DFT results

| formula | symmetry | functional | remark | ΔH_mix relative to Ca₂RuGa₃ (R3̄m) and Li₂RuGa₃ (R3̄m) [meV per atom] |
|---|---|---|---|---|
| LiCa₃Ru₂Ga₆ | R3m, rhombohedral | optB88-vdW | doubtful: it includes the strain energy of another functional's geometry | 6.680 |